DFT results

When a lanthanum substitutional on hafnium (site 1 of 2) in Hf3SnS8 (space group P2/m) (1 in 6) is calculated with PBEsol (remark: doubtful: it includes the strain energy of another functional's geometry), the ΔE_sub is 1.10 eV.

When Zn substituting for Al in purple plague (AuAl2) (space group Fm-3m) (1 in 16) is calculated with PBEsol+D3, the ΔE_sub is 0.44 eV.